Simulation summary

PBE run on ordered BaSn₀.₅Ge₀.₅S₂, free-standing 2D crystal (remark: doubtful) finished: E_vac − E_CBM = 2.20 eV
HSE06@PBE run on ZrPtS₂Se₂, free-standing 2D crystal, +1.5% uniaxial strain in its plane, at right angles to a shortest lattice vector (remark: doubtful) finished: E_vac − E_CBM = 4.64 eV
PBE run on Sb₂SSeTe, free-standing 2D crystal, +3% biaxial strain in its plane (remark: doubtful) finished: E_vac − E_CBM = 4.58 eV
rSCAN run on Pt₃TeS₂Se₃, free-standing 2D crystal, +2% biaxial strain in its plane finished: E_vac − E_CBM = 4.51 eV